tetragonal trititanium aluminide (Ti3Al) [I4/mmm, #139], (100) face, 7.9 Å film by HSE06 => work function 3.90 eV
(100)-oriented orthorhombic BaSrAu4 surface [Immm, #71], 9.5 Å film by BEEF-vdW => work function 3.54 eV
(11-20)-oriented trigonal Co2PtTe6 surface [P-31m, #162], 10.0 Å film by EV93 => work function 4.46 eV
(11-20)-oriented rhombohedral HfTiNi2 surface [R-3m, #166], 6.2 Å film by PBEsol => work function 4.01 eV
(10-10)-oriented hexagonal Nb2CoNi3 surface [P6_3/mmc, #194], 12.3 Å film by r2SCAN (remark: doubtful) => work function 4.29 eV
(0001)-oriented rhombohedral Fe2Co3 surface [R-3m, #166], 10.1 Å film by r2SCAN (remark: not the ground state) => work function 4.92 eV
(010)-oriented monoclinic ZrNbNiP surface [P2_1/m, #11], 7.1 Å film by PBEsol => work function 3.88 eV
Hf2CuGe, slab model of the (010) surface, about 8 Å thick (on the ordered crystal's own axes), with Zn for the outermost Cu by HSE06 => work function 4.18 eV
(100)-oriented tetragonal AgCu surface [P4/nmm, #129], 7.1 Å film by PBEsol => work function 4.29 eV
(110)-oriented cubic YAg2Al surface [Fm-3m, #225], 11.9 Å film by MS0 => work function 3.57 eV
(010)-oriented monoclinic Au4Sn2Bi3 surface [C2/m, #12], 8.4 Å film by PBEsol => work function 4.39 eV
MnFeAl2, slab model of the (110) surface, about 8 Å thick by PBEsol => work function 4.66 eV
BaGa2Al4, slab model of the (110) surface, about 9 Å thick (on the ordered crystal's own axes) by PBEsol => work function 3.95 eV
(110)-oriented tetragonal Hf2NbGa surface [P4/mmm, #123], 4.9 Å film by r2SCAN => work function 4.33 eV
(110)-oriented cubic ScZrRu2 surface [Fm-3m, #225], 9.0 Å film by PBEsol => work function 4.15 eV
NbSn2S6, 2D form by SOGGA => work function 6.01 eV
Heusler ZrNi2Ga [Fm-3m], (110) surface, 4.3 Å film by r2SCAN => work function 3.79 eV
(100)-oriented monoclinic Ta5Ru surface [C2/m, #12], 9.7 Å film by r2SCAN => work function 4.01 eV
(001)-oriented tetragonal Au4Cu4Ge surface [I4/mmm, #139], 5.7 Å film by HSE06 => work function 4.56 eV
(100)-oriented tetragonal Pr2NBi surface [P4/nmm, #129], 4.6 Å film by PBEsol+SOC => work function 2.85 eV
(110)-oriented tetragonal Ta2Mo3 surface [P4/mmm, #123], 6.7 Å film by r2SCAN+SOC => work function 4.70 eV
tetragonal cobalt monoboride (CoB) [I4_1/amd, #141], (110) face, 4.1 Å film by r2SCAN => work function 5.26 eV
(110)-oriented orthorhombic Zr3RhN surface [Cmcm, #63], 12.5 Å film by r2SCAN+SOC => work function 3.29 eV
(001)-oriented tetragonal Ga2Al surface [P4/mmm, #123], 12.2 Å film by r2SCAN+D3(BJ) => work function 4.43 eV